DFT results

We ran r2SCAN+rVV10 on the neutral Sb vacancy in CrMn2SbO6 (space group P21/c) (40-site supercell) (remark: not the ground state) and found that its net spin magnetic moment per cell is 47 μ_B and its highest spin moment of any atom is 4.230 μ_B.

When the (110) surface of La4YCu5 (space group P4/mmm) (5.0 Å film) is calculated with BLYP, the work function is 1.51 eV.

When a neutral Ni-on-Cu antisite (next to 4 Ag, 4 Cu and 4 Sn) in Ag2Cu3NiSn2 (space group Pmm2) (32-atom cell, from the pure elements) is calculated with HSE06 (remark: doubtful: it includes the strain energy of another functional's geometry), the E_f is -0.17 eV.

When a (0001) slab of Ti6Al2O (space group P-3m1) (4.6 Å thick) is calculated with r2SCAN, the work function is 4.57 eV.

When the (0001) surface of Rh2Pt (space group P-3m1) (19.9 Å film) is calculated with TM, the theoretical E_gap is 0.00 eV.

When Ti4CuNiAl6 (space group P-3m1) is calculated with HSE06 (remark: doubtful), the alloy formation enthalpy from the P63/mmc parent compounds Ti2NiAl3 and Ti2CuAl3 is 1.718 meV per atom.

When a neutral Sb-on-Al antisite (next to 3 As and 1 Sb) in Ga5Al2As4Sb3 (space group P1) (42-site supercell) is calculated with LDA, the theoretical energy gap between occupied and unoccupied states is 0.000 eV.

We ran HSE06 on a (11-20) slab of Al2BPAs2 (space group P3m1) (3.7 Å thick) and found that its EA is 4.17 eV.